{"formula": "WMg6", "sg": "Fm-3m", "xc": "PET-OMat-S (machine-learned potential)", "volume [Å³/atom]": 21.8}
{"formula": "HgZn3S2Se2", "sg": "R3m", "xc": "hybrid DFT (HSE06)", "calculated smallest direct gap [eV]": 1.147}
{"formula": "TaCo2B4", "sg": "Immm", "xc": "HSE12", "density of states within about 0.2 eV of the Fermi level [states/eV per atom]": 0.179}
{"formula": "Si3W2C2N3", "sg": "R3m", "case": "at 16 GPa", "xc": "PET-OMat-S (machine-learned potential)", "volume [Å³/atom]": 8.6}
{"formula": "NiCo6In", "sg": "P4/mmm", "xc": "DFT (PBEsol)", "lowest optical phonon at the zone centre (negative if imaginary) [cm⁻¹]": 84.22}
{"formula": "MnVSe3", "sg": "P2_1/m", "case": "+2.25% biaxial strain in the (001) plane", "xc": "hybrid DFT (HSE06)", "density of states within about 0.2 eV of the Fermi level [states/eV per atom]": 0.121, "largest spin moment on one atom [μB]": 4.067}
{"formula": "InAlPAs", "sg": "Pmm2", "case": "+1.5% uniaxial strain along [001]", "xc": "DFT (PBEsol)", "lattice constant a [Å]": 4.047, "lattice constant b [Å]": 4.073, "lattice constant c [Å]": 5.857, "density [g/cm³]": 4.260, "mean distance to the nearest neighbour [Å]": 2.455, "shortest distance from In to its first shell of neighbours [Å]": 2.548}
{"formula": "Pt5SnSb", "sg": "P4/mmm", "case": "at 3 GPa", "xc": "rSCAN", "density of states within about 0.2 eV of the Fermi level [states/eV per atom]": 0.396}
{"formula": "LiBC", "sg": "P6_3/mmc", "xc": "DFT (r2SCAN)", "volume [Å³/atom]": 7.6}
{"formula": "Ga7P3As4", "sg": "R3m", "xc": "DFT (r2SCAN)", "lattice constant a [Å]": 3.941, "lattice constant c [Å]": 67.60, "density [g/cm³]": 4.825, "mean distance to the nearest neighbour [Å]": 2.398}
{"formula": "Hf2Co2Ag", "sg": "P4/mbm", "xc": "DFT (r2SCAN)", "volume [Å³/atom]": 15.8}
{"formula": "Ta2WSi3C6", "sg": "P3m1", "xc": "PET-OMat-S (machine-learned potential)", "volume [Å³/atom]": 12.1}
{"formula": "SiC2N4", "sg": "Pn-3m", "case": "+3% biaxial strain in the (001) plane, other dimensions held", "xc": "hybrid DFT (HSE06)", "calculated band gap [eV]": 5.53}
{"formula": "CrBiTe2", "sg": "R-3m", "xc": "hybrid DFT (HSE06)", "largest spin moment on one atom [μB]": 3.329}
{"formula": "Hg4S2SeTe", "sg": "I-42m", "xc": "DFT (PBEsol)", "volume [Å³/atom]": 28.5}
{"formula": "Ba2PdSe", "sg": "R-3m", "xc": "MACE-MPA-0 (machine-learned potential)", "bulk modulus [GPa]": 32}